DFT results

At the a fit to the RPA's screening (on r2SCAN's bands) level, NbCsOF4 (C2) shows a screening parameter μ of 1.34 Å⁻¹.
According to r2SCAN, the (01-13) surface of KTh2Te2Se (P-3m1) has a work function φ of 2.32 eV.
According to r2SCANh, PdSn5Ge12O36 (C2) has a formation energy from the elements of -1.67 eV per atom.
At the PBEsol level, Mo13C10 (Imm2) shows a computed VBM–CBM gap of 0.00 eV.